First-principles data

| formula | symmetry | system | functional | electronic permittivity by independent particles |
|---|---|---|---|---|
| AlScCO | P6₃mc | gap: HSE06, wavelength: 589, thickness: 500 | r2SCAN+rVV10 with independent particles and HSE06's gap | 6.48 |
| HfSi₂PoO₈ | I-4m2 | gap: HSE06, wavelength: 589, thickness: 500 | r2SCAN with independent particles and HSE06's gap | 3.99 |